Computed values

Crystal	System	Theory	Remark	Result
amorphous HfO<sub>2</sub> surface bearing 6.7 OH groups per nm²	reaction O-H* + HfCl4 → O-HfCl3* + HCl at a full inhibitor layer of dichlorodimethylsilane (bound by SiMe2Cl2 + H* → SiC2H6Cl* + HCl; 3.3 per nm²), 10 Pa gas pressure, 1.19 nm² cell	transition-state theory on rev-vdW-DF2//r2SCAN+rVV10	not checked against measurements; one patch of a glass that a learned potential made; with estimated vibrations	Arrhenius activation energy for reaction from the adsorbed state (250 °C) 2.06 eV; base-10 logarithm of the unimolecular rate constant from the adsorbed state in s⁻¹ at 250 °C -6.7; log10 of the back-reaction rate constant in s⁻¹ at 250 °C -0.9; E<sub>a</sub> for desorption of the gaseous product (Arrhenius, 250 °C) 0.15 eV; common logarithm of k<sub>des</sub> in s⁻¹ for the volatile product at 250 °C 12.7; log10 of the reaction probability at 250 °C -19.7
clean TiN(100)	reaction RuO4 → RuO3* + O* at a full inhibitor layer of diethyl sulfide (bound by Et2S → C2H5S* + C2H5*; 2.2 per nm²), 10 Pa gas pressure, 1.78 nm² cell	transition-state theory on rev-vdW-DF2//r2SCAN+rVV10	not checked against measurements; an unconfirmed saddle; its electronic state is in doubt; other bonds change too; with estimated vibrations	Arrhenius activation energy for reaction from the adsorbed state (250 °C) 0.13 eV; base-10 logarithm of the unimolecular rate constant from the adsorbed state in s⁻¹ at 250 °C 11.9